DFT results

According to PBEsol on HSE06 geometries, the vacancy–phosphorus complex (V_Si–P_Ge) in zinc blende Si0.5Ge0.5 (F-43m) (an ordered alloy, charge 0, spin 1/2, about Cs symmetry, nucleus: Ge with 4 Si at 2.40 to 2.41 Å, 3.99 Å from the atom with the most spin, mean of 2 alike) has a local spin population from Voronoi analysis of 0.033 electrons. According to HSE06, a nitrogen monovacancy in sinoite (Si2N2O) (charge -2, spin 1/2, about C1 symmetry, nucleus: Si with 1 O at 1.64 Å and 3 N at 1.68 to 1.75 Å, 3.24 Å from the atom with the most spin) has a local spin population from Voronoi analysis of 0.018 electrons, a site-projected net spin of s character (PAW sphere) of 0.006 electrons, a PAW-sphere p spin population of the atom of 0.007 electrons and a d-projected spin magnetization within the atom's PAW sphere of 0.002 electrons. According to PBEsol on HSE06 geometries, the fluorine–boron complex (F_C–B_C) in 4H-SiC (P63mc) (4H polytype, charge +1, spin 1/2, on the quasi-cubic site of C and the quasi-cubic site of C, about C1 symmetry, nucleus: Si with 4 C at 1.87 to 1.89 Å, 2.91 Å from the atom with the most spin) (remark: this charge is never the stable one) has a local spin population from Voronoi analysis of 0.019 electrons. According to PBEsol on HSE06 geometries, magnesium incorporated on the silicon sublattice in β-Si3N4 (charge 0, spin 1, about Cs symmetry, nucleus: Si with 4 N at 1.72 to 1.74 Å, 1.74 Å from the atom with the most spin) has a local spin population from Voronoi analysis of 0.002 electrons. At the r2SCAN on HSE06 geometries level, As on Si's site next to a vacancy of Si in diamond cubic Si (Fd-3m) (charge 0, spin 1/2, about Cs symmetry, nucleus: Si with 3 Si at 2.34 Å, with the most spin) shows a local spin population from Voronoi analysis of 0.526 electrons. At the HSE06 level, In on Hf's site in monoclinic HfO2 (P21/c) (charge +1, spin 1, about C1 symmetry, nucleus: Hf with 7 O at 2.07 to 2.19 Å, 3.7 Å from the atom with the most spin) (remark: a lower, rearranged state exists) shows a local spin population from Voronoi analysis of -0.018 electrons, a site-projected net spin of s character (PAW sphere) of -0.001 electrons, a PAW-sphere p spin population of the atom of -0.001 electrons and a d-projected spin magnetization within the atom's PAW sphere of -0.018 electrons. According to r2SCAN on HSE06 geometries, copper incorporated on the silicon sublattice in α-quartz SiO2 (charge 0, spin 3/2, about C2 symmetry, nucleus: Cu with 4 O at 1.78 to 1.79 Å, part of the defect and with the most spin) has a local spin population from Voronoi analysis of 1.151 electrons. At the PBEsol on HSE06 geometries level, a vacancy of Ga in zinc-blende GaAs (F-43m) (charge -2, spin 1/2, about C3v symmetry, nucleus: Ga with 4 As at 2.44 to 2.49 Å, 5.97 Å from the atom with the most spin, mean of 3 alike) (remark: sensitive to the k-mesh) shows a local spin population from Voronoi analysis of 0.014 electrons. According to r2SCAN on HSE06 geometries, the oxygen–oxygen complex (O_i–O_i) in ordered Hf0.5Zr0.5O2 (Pc) (polar orthorhombic phase, Hf and Zr in alternate (001) planes, charge -1, spin 1/2, about C1 symmetry, nucleus: Hf with 7 O at 2.06 to 2.24 Å, 2.06 Å from the atom with the most spin) (remark: this charge is never the stable one) has a local spin population from Voronoi analysis of -0.009 electrons. According to DD-PBE0 on HSE06 geometries, the vacancy–vacancy complex (V_P–V_Ga) in GaP (charge +2, spin 1, about Cs symmetry, nucleus: P with 4 Ga at 2.36 to 2.37 Å, 3.87 Å from the atom with the most spin) has a local spin population from Voronoi analysis of 0.039 electrons.